| compound | space group | case | functional | remark | result |
|---|---|---|---|---|---|
| hexagonal Fe3SnGe2 | P6/mmm | -1.5% uniaxial strain parallel to [11-20] | DFT (PBEsol) | - | theoretical band gap E_g 0.00 eV |
| Nb3MoS8 | R3m | -1.5% biaxial strain in the (0001) plane | r²SCAN+D3(BJ) | without LO-TO splitting | highest phonon wavenumber at q = 0 (without LO–TO splitting) 404 1/cm |
| tetragonal W3MoTa | I4mm | - | rMS-RPBEl | doubtful: it includes the strain energy of another functional's geometry | formation energy -0.08 eV atom⁻¹ |
| tetragonal NiFeHf4 | P4/mmm | cell parameters taken from Ti4FeNi | HSE06 hybrid DFT | without LO-TO splitting | highest phonon wavenumber at q = 0 (without LO–TO splitting) 276 1/cm |
| rhombohedral Y2Mg3O6 | R3m | - | DFT (PBEsol) | doubtful | hole effective mass (harmonic mean over directions) 2.155 m0 |
| Al4P3As | P-4m2 | - | GFN1-xTB (tight binding) | without LO-TO splitting | highest phonon wavenumber at q = 0 (without LO–TO splitting) 420 1/cm |
| tetragonal Al4NP3 | P-4m2 | - | PBEsol on HSE06 bands with spin–orbit coupling | - | electron mobility (directional average, 300 K) 755.4 cm²/(V s); 300 K electron mobility parallel to the basal plane 726.9 cm²/(V s); electron mobility along the c axis at 300 K 812.3 cm²/(V s); Tr(μ_h)/3 at T = 300 K 105.2 cm²/(V s); μ_h in the basal plane at 300 K 124.0 cm²/(V s); hole mobility parallel to c at T = 300 K 67.50 cm²/(V s) |
| tetragonal Hg3Mg2O5 | I4/mmm | - | DFT (PBEsol) | - | volume per atom 12.8 Å³/atom |
| hexagonal AlPd2Y | P63/mmc | P = 3 GPa | HSE12 | - | volume per atom 18.3 Å³/atom |
| tetragonal TiKF2Cl2 | P4/mmm | - | PBEsol+DMFT | - | maximum long-time d-shell magnetic moment in the paramagnetic phase 0.977 μB; largest equal-time local magnetic moment of any d shell 1.259 μB |
| monoclinic C2SbO3 | C2/m | - | evGW0@r²SCAN | - | theoretical band gap E_g 4.49 eV |
| trigonal Ge3C | P3m1 | - | DFT (PBEsol) | - | C13 54.94 GPa; C33 230.2 GPa; C44 50.15 GPa; ⟨ρλ⟩ (orientational average) 23.83 10⁻¹⁶ Ω m²; basal-plane ρλ 19.23 10⁻¹⁶ Ω m²; ν_H 0.276 |